DFT results

Formula, Case, Functional, Remark, Result
B at a Σ3(110) twist GB in bcc W, 1 solute atom per 0.85 nm², DFT-PBEsol, only its sign in r2SCAN was checked against measurements, "Rice-Wang change in work of separation per solute atom, solute at its most stable site on either fracture surface (negative if embrittling) -0.81 eV"
Y in the Σ5 (001) twist grain boundary of BCC Mo, 1 solute atom per 0.99 nm², DFT-r2SCAN, only its sign was checked against measurements, "Rice-Wang embrittlement energy per solute atom, signed negative for embrittlers and positive for cohesion enhancers, solute not redistributed after cleavage -1.98 eV; areal change in separation energy caused by the solute, with no solute rearrangement to other sites on the fracture surface -0.32 J/m²"